First-principles data

* NbC (Fm-3m, cubic), Ni impurity, rich limits from the elemental reference phases or the onset of spontaneous vacancy formation, neglecting secondary compound phases: optB86b-vdW on r²SCAN geometries (remark: the same calculation in r2SCAN missed its lab check; this route is in doubt) equilibrium activation energy of diffusion by Nb vacancies, from its most stable site (Nb-rich) 8.36 eV, equilibrium activation energy of diffusion by C vacancies, from its most stable site (Nb-rich) 2.63 eV, equilibrium activation energy of diffusion by Nb vacancies, from its most stable site (C-rich) 7.99 eV, equilibrium activation energy of diffusion by C vacancies, from its most stable site (C-rich) 2.76 eV
* Nb2N (P-31m, trigonal), Pd impurity, rich limits from the elemental reference phases or the onset of spontaneous vacancy formation, neglecting secondary compound phases: optB86b-vdW on r²SCAN geometries (remark: the same calculation in r2SCAN missed its lab check) equilibrium activation energy of diffusion by Nb vacancies, from its most stable site (Nb-rich) 5.87 eV, equilibrium activation energy of diffusion by Nb vacancies, from its most stable site (N-rich) 4.29 eV